First-principles data

[MACE-MPA-0+D3(BJ) (machine-learned potential)] monoclinic ordered Hf0.25Zr0.25Ti0.5S2 (space group Pm) (remark: without LO-TO splitting): highest-frequency Γ mode without LO–TO splitting = 345 cm-1
[PBEsol] tantalum disulfide, free-standing 2D crystal, strained +1% along both in-plane axes (remark: without LO-TO splitting): highest-frequency Γ mode without LO–TO splitting = 391 cm-1
[SevenNet-0 (machine-learned potential)] trigonal In2AlAs2Sb (space group P3m1), 6 GPa (remark: without LO-TO splitting): highest-frequency Γ mode without LO–TO splitting = 324 cm-1
[MACE-MPA-0 (machine-learned potential)] rhombohedral WCo3GeSi3 (space group R3) (remark: without LO-TO splitting): highest-frequency Γ mode without LO–TO splitting = 380 cm-1